1. RbAlSi [P63/mmc, no. 194]: r2SCAN+rVV10 E_form -0.08 eV per atom
2. SrSnS2 [R-3m, no. 166]: the Wannier-Mott model (on r2SCAN's masses and permittivity) a_exc (Wannier-Mott) 23.2 Å, Wannier-Mott exciton binding energy 0.043 eV
3. CaZn2Al3 [P6/mmm]: r2SCAN, for the best-conducting or the mean polarisation ħω_p of the lowest plasmon (most conductive polarisation or polarisation average) 13.30 eV
4. Ra2Mg [I4/mmm, no. 139]: PBEsol logarithmically averaged phonon energy ħω_log including SOC 7.1 meV, λ⟨ω²⟩ with SOC 35 meV²
5. KBaAu4 [P6/mmm, no. 191]: r2SCAN+rVV10 atomic volume 27.1 Å³ per atom
6. LiMnIO6 [R3]: r2SCAN+U crystallographic density D_x 5.22 g/cm3, decomposition energy (negative if stable) 114 meV per atom
7. NbVB2 [Amm2]: r2SCAN ρ(300 K) for 8 nm × 8 nm wire from r2SCAN 24.9 micro-ohm cm
8. BeCH4I2 [Ama2, no. 40], element: Be: the Bethe-Salpeter equation for an X-ray absorption spectrum (on r2SCAN's bands) BSE-calculated cross-section σ at the first peak of the beryllium K-edge NEXAFS spectrum 26.4 Mb
9. BaCuScSeS2 [Cmcm]: an independent-particle absorption spectrum (r2SCAN, shifted to HSE06's gap) ε_∞ (IPA) 6.66, static birefringence Δn (IPA) 0.171, index of refraction n(λ → ∞) at the independent-particle level 2.58, difference in optical absorption threshold between polarizations 0.80 eV, calculated blueshift of the optical absorption onset from the electronic band gap 0.76 eV
10. K4Sn5 [I4mm]: r2SCAN E_form -0.20 eV per atom
11. Na2AuAs [Cmcm, no. 63], gap: G0W0, wavelength: 589, thickness: 100: r2SCAN with independent particles and G0W0's gap, at long wavelengths index of refraction n(λ → ∞) at the independent-particle level 3.38, static birefringence Δn (IPA) 1.487
12. Pb3TiO6 [R3]: r2SCAN crystallographic density D_x 9.22 g/cm3, atomisation energy per atom 4.79 eV per atom
13. AgBe2InTe4 [I-4, no. 82]: HSE06 calculated band-gap energy 1.62 eV
14. ordered AuBr0.5Cl0.5 [Pmma, no. 51]: r2SCAN ion-clamped dielectric constant (r²SCAN) 5.41
15. TlAlTiO4 [Imm2, no. 44]: r2SCAN, averaged at 300 K average hole effective mass 7.69 m0
16. LiAsTe2 [Cc, no. 9]: r2SCAN+rVV10 (remark: without LO-TO splitting) highest phonon wavenumber at q = 0 (without LO–TO splitting) 231 cm-1